Formula  System  Functional  Remark  Result
amorphous HfO2 with 6.7 OH per nm²  reaction O-H* + Hf(NMe2)4 → O-Hf(NMe2)3* + HNMe2 (Hf(NMe2)4 = tetrakis(dimethylamido)hafnium) at a full inhibitor layer of octylphosphonic acid (bound by OctPO3H2 + OH* → PC8H17O3* + H* + H2O; 5.0 per nm²), less one molecule per cell,, 1.19 nm² cell, gas at 10 Pa  transition-state theory on HSE06-D3(BJ)//r²SCAN+rVV10  not checked against measurements; from a constrained structure, not a true saddle; one patch of a glass that a learned potential made; the final products' energy is unknown; the reference layer relaxed to a lower form; with estimated vibrations  log10 of the net rate per site in s⁻¹, ignoring competing reactions (150 °C) -65.0; log10 of the net rate per site in s⁻¹, ignoring competing reactions (250 °C) -53.6; log10 of the net rate per site in s⁻¹, ignoring competing reactions (350 °C) -45.8
clean copper (111) surface  reaction [C4H7O2]* + Ru(tmm)(CO)3 → [C4H7O2]Ru(tmm)(CO)2* + CO (Ru(tmm)(CO)3 = tricarbonyl(trimethylenemethane)ruthenium) at a full inhibitor layer of butanoic acid (bound by nPrCOOH → C4H7O2* + ½ H2; 6.1 per nm²), less one molecule per cell,, lateral cell area 1.48 nm², under 10 Pa of gas  transition-state theory on r²SCAN+rVV10  not checked against measurements; an unconfirmed saddle; the separated products may be too high; with estimated vibrations  log10 of the net rate per site in s⁻¹, ignoring competing reactions (150 °C) -24.2; log10 of the net rate per site in s⁻¹, ignoring competing reactions (250 °C) -19.8; log10 of the net rate per site in s⁻¹, ignoring competing reactions (350 °C) -16.8
amorphous SiO2 with 4.1 OH per 100 Å² of surface  reaction O-H* + Ir(MeCp)(chd) → O-Ir(chd)* + MeCpH (Ir(MeCp)(chd) = (1,3-cyclohexadiene)(methylcyclopentadienyl)iridium), lateral cell area 1.45 nm², under 10 Pa of gas  transition-state theory on optB88-vdW//r²SCAN+rVV10  r2SCAN+rVV10 missed its lab check on sticking probabilities; a lower path may exist; one patch of a glass that a learned potential made; the slab has a lower form  log10 of the net rate per site in s⁻¹, ignoring competing reactions (150 °C) -5.2; log10 of the net rate per site in s⁻¹, ignoring competing reactions (250 °C) -4.1; log10 of the net rate per site in s⁻¹, ignoring competing reactions (350 °C) -3.6; log10 of the net rate per site in s⁻¹, ignoring competing reactions (450 °C) -3.2
clean TiN(100) surface  reaction C2H5O* → C2H5* + O* at a full inhibitor layer of ethanol (bound by EtOH → C2H5O* + ½ H2; 6.7 per nm²), surface cell area 1.78 nm²  transition-state theory on optB88-vdW//r²SCAN+rVV10  r2SCAN+rVV10 missed its lab check on layers' densities and losses; the product can fall back, so it assumes a further step that takes 1 s; the products may lie far above their lowest places; with estimated vibrations  log10 of the net rate per site in s⁻¹, ignoring competing reactions (150 °C) -8.6; log10 of the net rate per site in s⁻¹, ignoring competing reactions (250 °C) -6.7; log10 of the net rate per site in s⁻¹, ignoring competing reactions (350 °C) -5.6; log10 of the net rate per site in s⁻¹, ignoring competing reactions (450 °C) -4.8
clean tungsten (110) surface  reaction SiH3(NiPr2) → SiH3* + NiPr2* (SiH3(NiPr2) = (diisopropylamino)silane) at a full inhibitor layer of butanethiol (bound by BuSH → C4H9S* + ½ H2; 6.1 per nm²), lateral cell area 1.48 nm², under 10 Pa of gas  transition-state theory on r²SCAN+rVV10  not checked against measurements; from a constrained structure, not a true saddle; the final products' energy is unknown; the inhibitors move aside, over an unknown barrier; with estimated vibrations  log10 of the net rate per site in s⁻¹, ignoring competing reactions (150 °C) -78.8; log10 of the net rate per site in s⁻¹, ignoring competing reactions (250 °C) -64.1; log10 of the net rate per site in s⁻¹, ignoring competing reactions (350 °C) -54.0
bare Ru(0001)  reaction Ru(tmm)(CO)3 → Ru(tmm)(CO)2* + CO* (Ru(tmm)(CO)3 = tricarbonyl(trimethylenemethane)ruthenium) at a full inhibitor layer of 1-hexene (bound by BuCHCH2 → C6H11* + ½ H2; 4.4 per nm²), less one molecule per cell,, 1.57 nm² cell, gas at 10 Pa  transition-state theory on optB88-vdW//r²SCAN+rVV10  not checked against measurements; from a constrained structure, not a true saddle; other bonds change too; the inhibitors move aside, over an unknown barrier; the top may be a constrained point on the way into the layer; the top may be too high; with estimated vibrations  log10 of the net rate per site in s⁻¹, ignoring competing reactions (150 °C) -13.8; log10 of the net rate per site in s⁻¹, ignoring competing reactions (250 °C) -11.3; log10 of the net rate per site in s⁻¹, ignoring competing reactions (350 °C) -9.6
clean molybdenum (110) surface  reaction Si(NCO)4 → Si(NCO)3* + NCO* at a full inhibitor layer of aniline (bound by aniline → C6H6N* + ½ H2; 2.6 per nm²), lateral cell area 1.54 nm², under 10 Pa of gas  transition-state theory on r²SCAN+rVV10  not checked against measurements; an unconfirmed saddle; the product can fall back, so it assumes a further step that takes 1 s; with estimated vibrations  log10 of the net rate per site in s⁻¹, ignoring competing reactions (150 °C) -21.9; log10 of the net rate per site in s⁻¹, ignoring competing reactions (250 °C) -21.5; log10 of the net rate per site in s⁻¹, ignoring competing reactions (350 °C) -21.2